Calculated properties

Within r²SCAN, intermetallic Sr6AgIn5 (Cmmm, No. 65) is found to have an average QTAIM charge of Sr of 1.28 e, an average QTAIM charge of Ag of -1.22 e and an average QTAIM charge of In of -1.29 e.
intermetallic LaCo2Zn2 (C2/m, No. 12) was studied in r²SCAN, where its average QTAIM charge of La equals 1.41 e, its average QTAIM charge of Co equals -0.51 e and its average QTAIM charge of Zn equals -0.19 e.
ZrSi2-type TiGe2 was studied in r²SCAN, where its average QTAIM charge of Ti equals 1.30 e and its average QTAIM charge of Ge equals -0.65 e.
Sr4OF6 (P42/nmc, No. 137) was studied in r²SCAN, where its average QTAIM charge of Sr equals 1.68 e, its average QTAIM charge of O equals -1.52 e and its average QTAIM charge of F equals -0.86 e.
intermetallic ZrRhPtCu (Pmmm, No. 47) was studied in r²SCAN, where its average QTAIM charge of Zr equals 1.79 e, its average QTAIM charge of Rh equals -0.70 e, its average QTAIM charge of Pt equals -1.10 e and its average QTAIM charge of Cu equals 0.01 e.
SrLa4Zn5 (P4/mmm) was studied in r²SCAN, where its average QTAIM charge of Sr equals 1.24 e, its average QTAIM charge of La equals 1.12 e and its average QTAIM charge of Zn equals -1.14 e.
Within r²SCAN+U+rVV10, the cesium manganese iodide Cs3MnI5 (I4/mcm, No. 140) is found to have an average QTAIM charge of Cs of 0.82 e, an average QTAIM charge of Mn of 1.15 e and an average QTAIM charge of I of -0.72 e.
Ti4W2C3As3 (C2/c) was studied in r²SCAN, where its average QTAIM charge of Ti equals 1.58 e, its average QTAIM charge of W equals 1.25 e, its average QTAIM charge of C equals -1.85 e and its average QTAIM charge of As equals -1.09 e.
SrPdGe2 (Cmcm) was studied in r²SCAN, where its average QTAIM charge of Sr equals 1.40 e, its average QTAIM charge of Pd equals -0.79 e and its average QTAIM charge of Ge equals -0.30 e.
Within r²SCAN, the lanthanum bismuth oxide La3BiO2 (I4/mmm, No. 139) is found to have an average QTAIM charge of La of 1.54 e, an average QTAIM charge of Bi of -1.74 e and an average QTAIM charge of O of -1.44 e.
Nb2FeIn (P4/mmm) was studied in r²SCAN, where its average QTAIM charge of Nb equals 0.59 e, its average QTAIM charge of Fe equals -0.69 e and its average QTAIM charge of In equals -0.48 e.
the strontium silver gold antimonide Sr2AgAu3Sb4 (P-4m2, No. 115) was studied in r²SCAN+rVV10, where its average QTAIM charge of Sr equals 1.47 e, its average QTAIM charge of Ag equals -0.13 e, its average QTAIM charge of Au equals -0.81 e and its average QTAIM charge of Sb equals -0.09 e.